According to EV93, the AuGaS2(010) surface (space group #9) (t_film = 8.4 Å) has a conduction band minimum below the vacuum level of 3.4 eV.
According to optB88-vdW, the ordered Mg0.2Cd0.4Hg0.4Te(010) surface (space group #44) (t_film = 4.6 Å) has a conduction band minimum below the vacuum level of 3.6 eV.
According to DFT-r2SCAN, the RbAgH2Br4(010) surface (space group #23) (t_film = 12.1 Å) has a conduction band minimum below the vacuum level of 2.5 eV.
At the rev-vdW-DF2 level, the Pb5Sn2S7(010) surface (space group #2) (t_film = 13.0 Å) shows a conduction band minimum below the vacuum level of 3.7 eV.